{"formula": "spinel CdCr2S4", "sg": "Fd-3m", "xc": "GGA-PBEsol", "lowest Γ-point phonon frequency excluding acoustic modes (imaginary reported as negative) [cm-1]": 95.35}
{"formula": "Ti4AlGeC2", "sg": "P-6m2", "xc": "PET-OMat-S (machine-learned potential)", "lowest Γ-point phonon frequency excluding acoustic modes (imaginary reported as negative) [cm-1]": 99.54}
{"formula": "intermetallic NiAl2", "sg": "I4/mmm", "case": "ε_biax = -0.5% in the (001) plane", "xc": "GGA-PBEsol", "lowest Γ-point phonon frequency excluding acoustic modes (imaginary reported as negative) [cm-1]": 202.2}
{"formula": "ordered W0.5Mo0.5N", "sg": "Pmm2", "xc": "GGA-PBE", "lowest Γ-point phonon frequency excluding acoustic modes (imaginary reported as negative) [cm-1]": 97.30}